optB88-vdW gives CSi5 (space group I-4m2) an electronic DOS in a window of about ±0.4 eV centered on the Fermi energy of 0.072 states/eV per atom. PBEsol gives Zr3CN (space group R3c) an electronic DOS in a window of about ±0.4 eV centered on the Fermi energy of 0.604 states/eV per atom. optB88-vdW predicts that neutral rhenium on the silicon site (Re_Si) (6-fold site) in NbReSi (space group P31m) (simulation box of 27 atoms) has an electronic DOS in a window of about ±0.4 eV centered on the Fermi energy of 0.581 states/eV per atom. PBEsol predicts that zinc replacing platinum (Zn_Pt) in L1₁-ordered PtCu (1 out of 16) has an electronic DOS in a window of about ±0.4 eV centered on the Fermi energy of 0.477 states/eV per atom. PBEsol gives lead replacing bismuth (Pb_Bi) (4-fold site) in Pt2Bi3 (space group P6_3/mmc) (16.7% Pb substitution) an electronic DOS in a window of about ±0.4 eV centered on the Fermi energy of 0.502 states/eV per atom. r2SCAN gives silver replacing cadmium (Ag_Cd) (next to 3 S and 3 Se) in Cd4Mg2S3Se3 (space group P-3m1) (25% Ag substitution) (remark: doubtful) an electronic DOS in a window of about ±0.4 eV centered on the Fermi energy of 0.296 states/eV per atom. r2SCAN+D3(BJ) gives neutral selenium on the sulfur site (Se_S) in Hf3SSe2Te3 (space group P3m1) (simulation box of 36 atoms) an electronic DOS in a window of about ±0.4 eV centered on the Fermi energy of 0.167 states/eV per atom. PBEsol gives platinum replacing rhodium (Pt_Rh) (12-fold site) in Rh3Si2 (space group P-3m1) (1 out of 18) an electronic DOS in a window of about ±0.4 eV centered on the Fermi energy of 0.222 states/eV per atom. optB88-vdW gives Ga substituting for Zn in ZnSiSb2 (space group R3m) (1 in 7) an electronic DOS in a window of about ±0.4 eV centered on the Fermi energy of 0.216 states/eV per atom. LDA gives Ge substituting for Sb in half-Heusler NiMnSb (space group F-43m) (25% Ge) an electronic DOS in a window of about ±0.4 eV centered on the Fermi energy of 0.314 states/eV per atom, a near-EF spin polarization of 68.35 %, a net spin magnetic moment per cell of 15 μ_B and a largest local magnetic moment (spin contribution) of 3.853 μ_B. LDA predicts that Br substituting for Te in Hf3SSe4Te (space group P3m1) (1 in 4) (remark: doubtful) has an electronic DOS in a window of about ±0.4 eV centered on the Fermi energy of 0.180 states/eV per atom. r2SCAN gives a neutral copper monovacancy (V_Cu) (6-fold site) in AuBe5-type LuCu5 (simulation box of 24 atoms) an electronic DOS in a window of about ±0.4 eV centered on the Fermi energy of 0.457 states/eV per atom. PBE predicts that lithium replacing silver (Li_Ag) in AgCuIn4 (space group I422) (1 out of 4) has an electronic DOS in a window of about ±0.4 eV centered on the Fermi energy of 0.375 states/eV per atom. LDA+SOC gives MgSnSe2 (space group P4/mmm) an electronic DOS in a window of about ±0.4 eV centered on the Fermi energy of 0.097 states/eV per atom. r2SCAN+D3(BJ) predicts that a neutral selenium monovacancy (V_Se) in 2Ha-TaSe2 (simulation box of 24 atoms) (remark: doubtful) has an electronic DOS in a window of about ±0.4 eV centered on the Fermi energy of 0.442 states/eV per atom. PBEsol gives LaPd2As2 (space group Fmmm) an electronic DOS in a window of about ±0.4 eV centered on the Fermi energy of 0.362 states/eV per atom. r2SCAN+D3(BJ) gives ordered Zr0.25Ti0.75Si (space group Pm) (with -2.4% equibiaxial strain parallel to (100) in the ordered crystal's frame) an electronic DOS in a window of about ±0.4 eV centered on the Fermi energy of 0.344 states/eV per atom. PBEsol gives zirconium replacing titanium (Zr_Ti) in TiSb2 (space group I4/mcm) (1 out of 8) an electronic DOS in a window of about ±0.4 eV centered on the Fermi energy of 0.422 states/eV per atom. LDA predicts that CoAg (space group P-6m2) has an electronic DOS in a window of about ±0.4 eV centered on the Fermi energy of 1.192 states/eV per atom, a near-EF spin polarization of -74.15 % and a largest local magnetic moment (spin contribution) of 1.669 μ_B. SCAN predicts that Fe3PtNi8 (space group Pmmm) has an electronic DOS in a window of about ±0.4 eV centered on the Fermi energy of 0.609 states/eV per atom, a near-EF spin polarization of -50.86 % and a largest local magnetic moment (spin contribution) of 3.221 μ_B. PBEsol predicts that a neutral Si-on-C antisite in Si2CGe (space group P63mc) (32-atom cell) has an electronic DOS in a window of about ±0.4 eV centered on the Fermi energy of 0.187 states/eV per atom. PBEsol gives a neutral Al interstitial in dhcp Al (space group P63/mmc) (48-atom cell) (remark: doubtful) an electronic DOS in a window of about ±0.4 eV centered on the Fermi energy of 0.436 states/eV per atom. PBEsol gives ordered Sr1.5Ca1.5NbO4 (space group Fmmm) (remark: doubtful) an electronic DOS in a window of about ±0.4 eV centered on the Fermi energy of 0.428 states/eV per atom. PBEsol gives SrPtSb3 (space group Fmm2) an electronic DOS in a window of about ±0.4 eV centered on the Fermi energy of 0.483 states/eV per atom.